Calculated properties

formula & symmetry & functional & remark & bulk/shear modulus ratio & longitudinal wave speed c$_{L}$ [km/s] & transverse acoustic velocity [km/s] & average speed of sound [km/s] & Debye temperature [K] & κ$_{L}$,min [W/(m·K)] & observed \\
\hline
hexagonal ZnSc$_{3}$N$_{2}$ & #194 & r2SCAN & metallic, and in good metals electrons carry most of the heat & 1.97 & 6.88 & 3.79 & 4.22 & 518 & 1.4 & - \\
cubic Cu$_{6}$NiGeS$_{8}$ & #216 & r2SCAN & metallic, and in good metals electrons carry most of the heat & 3.17 & 5.18 & 2.44 & 2.75 & 315 & 0.83 & - \\
24R-carborundum & #160 & r2SCAN & - & 1.12 & 12.4 & 7.93 & 8.72 & 1192 & 3.3 & SiC (3C, F-43m): Debye temperature = 1200 K; SiC (P63mc): longitudinal speed of sound = 12.13 km/s (ceramic, pressureless sintered Enhanced Hexoloy, residual porosity, density 3.156 g/cm3, ultrasonic); SiC (phase not stated): transverse speed of sound = 7485 m/s (ceramic) \\
hexagonal Sc$_{3}$RuAl$_{3}$Si$_{2}$ & #189 & r2SCAN & metallic, and in good metals electrons carry most of the heat & 1.37 & 7.55 & 4.59 & 5.07 & 587 & 1.4 & - \\
Mo2O2(PO4)(P2O7) & P-1 & r²SCAN+U & - & 1.64 & 4.99 & 2.89 & 3.21 & 392 & 1.0 & - \\
BaSr5Zn6 & Cmmm & r2SCAN & metallic, and in good metals electrons carry most of the heat & 1.50 & 3.38 & 2.01 & 2.22 & 213 & 0.43 & - \\
Y4InGe3 & Pmm2 & r2SCAN & metallic, and in good metals electrons carry most of the heat & 1.50 & 5.01 & 2.97 & 3.29 & 340 & 0.73 & - \\
tetragonal CaPt$_{3}$Ge & #99 & r2SCAN & metallic, and in good metals electrons carry most of the heat & 2.60 & 4.08 & 2.06 & 2.31 & 260 & 0.65 & - \\
monoclinic CoFeF$_{4}$ & #14 & r²SCAN+U & - & 3.30 & 6.00 & 2.79 & 3.14 & 409 & 1.2 & - \\
BiSc6S4 & Cmcm & r2SCAN & metallic, and in good metals electrons carry most of the heat & 2.11 & 5.65 & 3.05 & 3.40 & 375 & 0.90 & - \\
tetragonal ScMg$_{7}$ & #139 & r2SCAN & metallic, and in good metals electrons carry most of the heat & 2.41 & 5.79 & 2.99 & 3.35 & 352 & 0.82 & - \\
tetragonal Sc$_{5}$PtGa$_{4}$ & #123 & r2SCAN & metallic, and in good metals electrons carry most of the heat & 2.25 & 4.87 & 2.57 & 2.88 & 324 & 0.80 & - \\
tetragonal CaAgSF & #129 & r2SCAN & - & 2.20 & 4.91 & 2.61 & 2.92 & 337 & 0.85 & - \\
Cr2C & P-3m1 & r2SCAN & metallic, and in good metals electrons carry most of the heat & 1.11 & 7.15 & 4.57 & 5.02 & 692 & 1.9 & - \\
orthorhombic NbSbO$_{4}$ & #52 & r2SCAN & - & 2.57 & 4.83 & 2.44 & 2.74 & 340 & 0.94 & - \\
Rh2IrZn5 & I4/mmm & r2SCAN & metallic, and in good metals electrons carry most of the heat & 2.55 & 5.01 & 2.54 & 2.85 & 357 & 1.0 & - \\
tetragonal Be$_{2}$SnGeAs$_{4}$ & #82 & r2SCAN & - & 1.40 & 5.29 & 3.20 & 3.54 & 381 & 0.85 & - \\
irarsite (IrAsS) & #198 & r2SCAN & - & 1.48 & 5.85 & 3.48 & 3.86 & 452 & 1.1 & - \\
monoclinic C$_{12}$H$_{11}$N$_{3}$O$_{5}$ & #4 & r²SCAN+rVV10 & - & 2.71 & 3.78 & 1.88 & 2.11 & 299 & 0.95 & - \\
orthorhombic Ti$_{3}$CBi & #63 & r2SCAN & metallic, and in good metals electrons carry most of the heat & 2.12 & 5.10 & 2.74 & 3.06 & 361 & 0.92 & - \\
triclinic CaV$_{2}$F$_{12}$ & #2 & r²SCAN+rVV10 & - & 1.75 & 3.20 & 1.82 & 2.03 & 255 & 0.68 & - \\
LaCuZr2N4 & Cmcm & r2SCAN & - & 1.71 & 7.04 & 4.04 & 4.48 & 569 & 1.5 & - \\
orthorhombic Ba$_{3}$Cu$_{2}$O$_{5}$ & #71 & r2SCAN & - & 2.10 & 5.02 & 2.71 & 3.03 & 356 & 0.91 & - \\
VW2Mo & Immm & r2SCAN & metallic, and in good metals electrons carry most of the heat & 2.23 & 5.62 & 2.98 & 3.33 & 400 & 1.1 & - \\